DFT results

a bilayer of MoSSe (Se-Mo-S from the bottom) on MoSe2 in AbA BcB stacking, sites lettered from the bottom, anions in capitals, strained to a common lattice | rev-vdW-DF2 in Quantum ESPRESSO on VASP's geometries (remark: not checked against measurements; a Janus layer's step is sensitive to this code's pseudopotentials) | electrostatic potential step (vacuum above minus below): -717.1 mV
bilayer of MoSSe (S-Mo-Se from the bottom) midway between AbA BaB and AbA CbC stacking, bottom-up stacking notation, uppercase anions | optB86b-vdW (remark: not checked against measurements) | electrostatic potential step (vacuum above minus below): 1395.4 mV
a parallel bilayer of BN in Ab Bc stacking, at +2% biaxial strain, sites lettered from the bottom, anions in capitals | rev-vdW-DF2 (remark: not checked against measurements) | electrostatic potential step (vacuum above minus below): 147.5 mV | interlayer shear mode of rigid layers: 35.8 cm-1 | interlayer breathing mode of rigid layers: 85.5 cm-1 | mean electrostatic potential at the upper layer's atoms minus the lower's: 143.0 mV
parallel bilayer of ZrS2 on H-MoTe2 midway between AbA BcA and AbA CaB stacking, stacking sequence read from the bottom up, capital letters denote anions, lattice-matched by strain | optB86b-vdW (remark: not checked against measurements; rough, as the gap is nearly or fully closed) | electrostatic potential step (vacuum above minus below): -456.9 mV
AbA BcB AbA BaB stacked MoS<sub>2</sub> homostructure of 4 layers, bottom-up stacking notation, uppercase anions | HSE06-D3(BJ) on r²SCAN+rVV10 geometries (remark: not checked against measurements) | electrostatic potential step (vacuum above minus below): 0.8 mV | out-of-plane 2D polarization (positive upward): 0.007 pC/m
bilayer heterostructure of H-WSTe atop WSe<sub>2</sub> (stacking sequence AbA BaB, Te-W-S with Te at the interface), stacking sequence read from the bottom up, capital letters denote anions, lattice-matched by strain | rev-vdW-DF2 (remark: not checked against measurements) | electrostatic potential step (vacuum above minus below): -1300.0 mV | interlayer shear mode of rigid layers: 17.3 cm-1 | interlayer breathing mode of rigid layers: 26.7 cm-1
0°-aligned WS<sub>2</sub>/WS<sub>2</sub> bilayer (bottom layer AbA, top layer BcB), biaxial strain ε = +4%, site order: bottom to top, uppercase = anion | HSE06-D3(BJ) on r²SCAN+rVV10 geometries (remark: not checked against measurements) | electrostatic potential step (vacuum above minus below): -59.0 mV
an antiparallel bilayer of Bi2Se3 on InSe in AbbA CbAcB stacking, sites lettered from the bottom, anions in capitals, strained to a common lattice | rev-vdW-DF2 (remark: not checked against measurements) | electrostatic potential step (vacuum above minus below): -5.2 mV | interlayer shear mode of rigid layers: 14.4 cm-1 | interlayer breathing mode of rigid layers: 21.0 cm-1
a 4-layer stack of InSe in AbbA BccB CaaC BccB stacking, sites lettered from the bottom, anions in capitals | HSE06-D3(BJ) on r²SCAN+rVV10 geometries (remark: not checked against measurements) | electrostatic potential step (vacuum above minus below): 0.8 mV | out-of-plane 2D polarization (positive upward): 0.007 pC/m
antiparallel MoSe<sub>2</sub>-on-WSe<sub>2</sub> heterobilayer with AbA BaB stacking, stacking sequence read from the bottom up, capital letters denote anions, lattice-matched by strain | rev-vdW-DF2 in Quantum ESPRESSO on VASP's geometries (remark: not checked against measurements) | electrostatic potential step (vacuum above minus below): -39.6 mV
bilayer HfS<sub>2</sub> stacked AbC AcB with one layer rotated in plane by 180°, biaxial strain ε = -2%, site order: bottom to top, uppercase = anion | optB86b-vdW (remark: not checked against measurements) | electrostatic potential step (vacuum above minus below): 64.9 mV | interlayer shear mode of rigid layers: 13.4 cm-1 | interlayer breathing mode of rigid layers: 31.7 cm-1 | mean electrostatic potential at the upper layer's atoms minus the lower's: 54.6 mV
a bilayer of GaSe-type In2SSe (Se-In-In-S from the bottom) on InSe in AbbA BccB stacking, sites lettered from the bottom, anions in capitals, strained to a common lattice | optB86b-vdW (remark: not checked against measurements) | electrostatic potential step (vacuum above minus below): -245.1 mV | interlayer shear mode of rigid layers: 13.2 cm-1 | interlayer breathing mode of rigid layers: 23.9 cm-1
5-layer stack of WSe2 in AbA BaB CbC BcB CbC stacking, bottom-up stacking notation, uppercase anions | HSE06-D3(BJ) on r²SCAN+rVV10 geometries (remark: not checked against measurements) | electrostatic potential step (vacuum above minus below): 45.5 mV | out-of-plane 2D polarization (positive upward): 0.403 pC/m
parallel bilayer of PtS2 on H-MoTe2 in AbA CaB stacking, stacking sequence read from the bottom up, capital letters denote anions, lattice-matched by strain | optB86b-vdW (remark: not checked against measurements) | electrostatic potential step (vacuum above minus below): -270.2 mV | interlayer shear mode of rigid layers: 16.1 cm-1 | interlayer breathing mode of rigid layers: 26.9 cm-1
an antiparallel bilayer of PtSe2 on GaSe in AbbA BaC stacking, sites lettered from the bottom, anions in capitals, strained to a common lattice | HSE06-D3(BJ) on r²SCAN+rVV10 geometries (remark: not checked against measurements) | electrostatic potential step (vacuum above minus below): -84.0 mV
bilayer of WSSe (Se-W-S from the bottom) on MoSSe (Se-Mo-S from the bottom) midway between AbA BaB and AbA CbC stacking, stacking sequence read from the bottom up, capital letters denote anions, lattice-matched by strain | HSE06-D3(BJ) on r²SCAN+rVV10 geometries (remark: not checked against measurements) | electrostatic potential step (vacuum above minus below): -1447.6 mV
0°-aligned MoSe<sub>2</sub>/MoSe<sub>2</sub> bilayer (bottom layer AbA, top layer BcB), 8 GPa out-of-plane compression, bottom-to-top site notation, anions capitalized | HSE06-D3(BJ) on r²SCAN+rVV10 geometries (remark: not checked against measurements) | electrostatic potential step (vacuum above minus below): -126.5 mV
bilayer of WSSe (S-W-Se from the bottom) midway between AbA BaB and AbA CbC stacking, bottom-up stacking notation, uppercase anions | optB86b-vdW (remark: not checked against measurements) | electrostatic potential step (vacuum above minus below): 1376.0 mV
antiparallel bilayer of WSi2N4 on MoSi2N4 in AbBcBbA BaAcAaB stacking, stacking sequence read from the bottom up, capital letters denote anions, lattice-matched by strain | rev-vdW-DF2 (remark: not checked against measurements) | electrostatic potential step (vacuum above minus below): 0.8 mV | interlayer shear mode of rigid layers: 22.3 cm-1 | interlayer breathing mode of rigid layers: 31.6 cm-1
bilayer of H-MoSTe (Te-Mo-S from the bottom) on WSe2 in AbA AcA stacking, stacking sequence read from the bottom up, capital letters denote anions, lattice-matched by strain | HSE06-D3(BJ) on r²SCAN+rVV10 geometries (remark: not checked against measurements) | electrostatic potential step (vacuum above minus below): -1561.3 mV
4-layer stack of H-MoTe2 in AbA BcB AbA BaB stacking, bottom-up stacking notation, uppercase anions | HSE06-D3(BJ) on r²SCAN+rVV10 geometries (remark: not checked against measurements) | electrostatic potential step (vacuum above minus below): 0.1 mV | out-of-plane 2D polarization (positive upward): 0.001 pC/m
bilayer of α-In2Se3-type Ga2S3 (fourfold side down) in AbBcA BaAcB stacking, bottom-up stacking notation, uppercase anions | HSE06-D3(BJ) on r²SCAN+rVV10 geometries (remark: not checked against measurements) | electrostatic potential step (vacuum above minus below): -3300.2 mV
parallel bilayer of HfS2 on ZrS2 in AbC CaB stacking, stacking sequence read from the bottom up, capital letters denote anions, lattice-matched by strain | HSE06-D3(BJ) on r²SCAN+rVV10 geometries (remark: not checked against measurements) | electrostatic potential step (vacuum above minus below): 22.2 mV
vdW bilayer with a WSe<sub>2</sub> lower layer and a WSSe upper layer (inner S, central W, outer Se) stacked AbA BaB, stacking sequence read from the bottom up, capital letters denote anions, lattice-matched by strain | rev-vdW-DF2 in Quantum ESPRESSO on VASP's geometries (remark: not checked against measurements; a Janus layer's step is sensitive to this code's pseudopotentials) | electrostatic potential step (vacuum above minus below): 566.6 mV